BaRhCu2 [R3m] | r²SCAN | lattice constant a: 4.315 Å | lattice constant c: 16.20 Å
Zr5Ti5Ge6 [Amm2] | r²SCAN | lattice constant a: 5.365 Å | lattice constant b: 13.45 Å | lattice constant c: 7.890 Å
Mn2Fe5Co [I4/mmm], Au-on-Co substitution (Au_Co), on 1 of 4 sublattice sites | r²SCAN | lattice constant a: 5.733 Å | lattice constant c: 5.889 Å | mean distance from the doped site to its 8 nearest neighbours: 2.642 Å | change in volume per atom: -1.578 %
Ti2GaC MAX phase [P63/mmc], Cu substituting for Ti, 1 in 16 | r²SCAN | lattice constant a: 3.063 Å | lattice constant c: 13.33 Å | mean distance from the doped site to its 3 nearest neighbours: 2.168 Å | change in volume per atom: -0.560 %
YSc2Zn [P4/mmm] | r²SCAN | lattice constant a: 3.352 Å | lattice constant c: 8.482 Å
MnBi2Te4 [P-1], Ti substituting for Bi (6-fold site), 1 in 8 | PBEsol (remark: not the ground state) | lattice constant a: 4.249 Å | lattice constant b: 7.214 Å | lattice constant c: 14.38 Å | mean distance from the doped site to its 6 nearest neighbours: 2.839 Å | change in volume per atom: -3.147 %
ZrS3 [P21/m], Ag-on-Zr substitution (Ag_Zr), with 25% silver | r2SCAN+D3(BJ) | lattice constant a: 5.258 Å | lattice constant b: 3.582 Å | lattice constant c: 9.335 Å | mean distance from the doped site to its 8 nearest neighbours: 2.879 Å | change in volume per atom: 4.604 %
Na2TiO3, (001) surface slab, ~8 Å thick | PBEsol | lattice constant a: 6.459 Å | lattice constant b: 9.913 Å | mean distance to the nearest neighbour: 1.947 Å | height between the outermost atoms: 7.259 Å